DFT results

- SrAlNbO5 in C2/c: hybrid DFT (HSE06) high-frequency dielectric constant 3.71, real part of the refractive index 1.93, refractive index anisotropy (Δn) 0.095, reflectivity below the band gap 0.100, electronic polarizability 12.0 Å³ per formula unit
- ZnMnSnF6 in P-31c, trigonal: hybrid DFT (HSE06) high-frequency dielectric constant 2.68, real part of the refractive index 1.64, refractive index anisotropy (Δn) 0.004, reflectivity below the band gap 0.058, electronic polarizability 11.2 Å³ per formula unit
- LaYZn2As2O2 in P4mm, tetragonal: DFT (r2SCAN) high-frequency dielectric constant 8.92, ε_ionic 15.8, real part of the refractive index 2.99, refractive index anisotropy (Δn) 0.435, reflectivity below the band gap 0.248, electronic polarizability 25.1 Å³ per formula unit
- Ba2PbUO6 in Fm-3m, cubic: hybrid DFT (HSE06) high-frequency dielectric constant 4.85, real part of the refractive index 2.20, refractive index anisotropy (Δn) 0.000, reflectivity below the band gap 0.141, electronic polarizability 24.1 Å³ per formula unit
- ScAl2CON in R-3m, rhombohedral: hybrid DFT (HSE06) high-frequency dielectric constant 6.10, real part of the refractive index 2.47, refractive index anisotropy (Δn) 0.190, reflectivity below the band gap 0.179, electronic polarizability 10.0 Å³ per formula unit
- KGd2CuS4 in Cmcm, orthorhombic: r²SCAN and PBEsol high-frequency dielectric constant 7.01, ε_ionic 8.11, real part of the refractive index 2.65, refractive index anisotropy (Δn) 0.320, reflectivity below the band gap 0.204, electronic polarizability 29.7 Å³ per formula unit
- GaZrSbO6 in P4_2nm, tetragonal: DFT (r2SCAN) high-frequency dielectric constant 4.26, ε_ionic 13.3, real part of the refractive index 2.07, refractive index anisotropy (Δn) 0.118, reflectivity below the band gap 0.121, electronic polarizability 12.9 Å³ per formula unit
- LiNd2IrO6 in P21/c: r²SCAN and HSE06 high-frequency dielectric constant 5.20, ε_ionic 13.7, real part of the refractive index 2.28, refractive index anisotropy (Δn) 0.135, reflectivity below the band gap 0.152, electronic polarizability 16.8 Å³ per formula unit
- Sr2AuRhO6 in C2/m, monoclinic: hybrid DFT (HSE06) high-frequency dielectric constant 6.17, real part of the refractive index 2.48, refractive index anisotropy (Δn) 0.357, reflectivity below the band gap 0.181, electronic polarizability 20.9 Å³ per formula unit
- Na2C2O4N8·3H2O in C2, monoclinic: hybrid DFT (HSE06) high-frequency dielectric constant 2.77, real part of the refractive index 1.66, refractive index anisotropy (Δn) 0.616, reflectivity below the band gap 0.062, electronic polarizability 22.9 Å³ per formula unit
- CdGaSbSe in R3m, rhombohedral: hybrid DFT (HSE06) high-frequency dielectric constant 9.33, real part of the refractive index 3.05, refractive index anisotropy (Δn) 0.150, reflectivity below the band gap 0.257, electronic polarizability 19.9 Å³ per formula unit
- Sr2Sn3O8 in P6_3mc, hexagonal: hybrid DFT (HSE06) high-frequency dielectric constant 3.25, real part of the refractive index 1.80, refractive index anisotropy (Δn) 0.159, reflectivity below the band gap 0.082, electronic polarizability 20.6 Å³ per formula unit